Computed values

DFT (r2SCAN) run on beta-Nb₂C (P-31m, no. 162) finished: r2SCAN resistivity of a square wire of width 8 nm at 300 K, including any spin-orbit correction = 47.5 μΩ·cm, Drude relaxation time at 300 K (r2SCAN, with any spin-orbit correction) = 13.2 fs, resistivity due to phonon scattering at 77 K, calculated with Ziman's formula = 4.33 μΩ·cm, ħω_p (r2SCAN, incl. any SOC correction) = 3.13 eV, relative increase in electron-phonon resistivity with temperature at 300 K in r²SCAN (spin-orbit correction included, if any) = 0.400 % per K, r2SCAN electrical resistivity anisotropy ratio (max/min, including any SOC correction) = 1.41
r2SCAN, static, by perturbation theory run on AlN finished: max. static d_eff (all polarizations parallel) = 3.66 pm/V, powder-averaged static SHG coefficient = 1.565 pm/V